According to HSE06, a slab model of the (10-11) surface of Ag4Au (about 10 Å thick ({733} on the underlying cubic axes), with Li for the outermost Ag) has an E_vac − E_F of 3.70 eV. At the r²SCAN level, a slab model of the (100) surface of CoNi4Pt2 (about 8 Å thick (on the ordered crystal's own axes), with Au for the outermost Pt) (remark: doubtful: the cell isn't fully relaxed) shows an E_vac − E_F of 4.86 eV. According to r²SCAN, the (10-10) surface of Nb2PdAl3 [P63/mmc] (4.5 Å film) has an E_vac − E_F of 4.16 eV. According to LDA, a (100)-oriented surface of RhRu5 [C2/m] (9.4 Å film) has an E_vac − E_F of 4.74 eV. At the PBEsol level, a (11-20)-oriented surface of AgCu6 [R-3] (6.8 Å film) shows an E_vac − E_F of 4.50 eV. At the PBEsol level, a (110)-oriented surface of CoTi4Zr [P4/mmm] (8.3 Å film) shows an E_vac − E_F of 3.94 eV. At the mBEEF level, a (110)-oriented surface of CoHfNiZr [Amm2] (7.6 Å film) shows an E_vac − E_F of 4.02 eV. At the TASK level, a (010)-oriented surface of O4WY [Cmmm] (13.8 Å film) shows an E_vac − E_F of 3.34 eV. According to r²SCAN, the (110) surface of VMnRuZn [F-43m] (8.3 Å film) (remark: doubtful) has an E_vac − E_F of 4.67 eV. At the optB88-vdW level, a (11-20)-oriented surface of C2N2Nb3Ta [P-6m2] (6.0 Å film) shows an E_vac − E_F of 4.19 eV. According to HSE06, a slab model of the (110) surface of RhTi2W (about 9 Å thick, with Hf for the outermost Ti) has an E_vac − E_F of 4.45 eV. At the r²SCAN level, the (100) surface of CaIrGa3 [I4mm] (6.3 Å film) (remark: doubtful: the cell's symmetry or starting geometry may have kept it from a lower structure) shows an E_vac − E_F of 3.95 eV. At the PBEsol level, a (0001)-oriented surface of Mg3Zr4 [P63/m] (5.0 Å film) shows an E_vac − E_F of 3.85 eV. At the PBEsol level, a (10-11)-oriented surface of Al7In6 [R-3m] (14.3 Å film) shows an E_vac − E_F of 4.12 eV. According to r²SCAN, a (101) film of Ca4PtAu (about 12 Å thick ({111} on the underlying cubic axes), with Mg for the outermost Ca) has an E_vac − E_F of 3.78 eV. At the PBEsol level, a (100)-oriented surface of Cr2O8Sr3 [C2] (8.6 Å film) shows an E_vac − E_F of 3.44 eV. According to BEEF-vdW, a (101)-oriented surface of Hf4NbZn5 [P4/mmm] (9.8 Å film) has an E_vac − E_F of 4.16 eV. At the PBEsol+SOC level, a (110)-oriented surface of CoNiSi [Pnma] (4.4 Å film) shows an E_vac − E_F of 4.88 eV. At the rev-vdW-DF2 level, the (001) surface of TaW3Si8 [C2/m] (11.9 Å film) shows an E_vac − E_F of 4.49 eV. At the PBEsol level, a slab model of the (10-10) surface of Pd6SiSn2 (about 12 Å thick (on the ordered crystal's own axes), with Pt for the outermost Pd) shows an E_vac − E_F of 4.82 eV. According to r²SCAN+rVV10, a (100)-oriented surface of CaIr2ScTa [I-4m2] (4.3 Å film) has an E_vac − E_F of 3.39 eV. According to PBEsol, a (001)-oriented surface of AuPd3Zn [C2/c] (4.5 Å film) has an E_vac − E_F of 5.23 eV. At the HSEsol+SOC level, a (100)-oriented surface of marcasite-type N2Ru (6.1 Å film) (remark: doubtful) shows an E_vac − E_F of 4.80 eV. According to r²SCAN, a (100)-oriented surface of C5HfTa4 [I4/m] (10.6 Å film) (remark: doubtful) has an E_vac − E_F of 3.73 eV.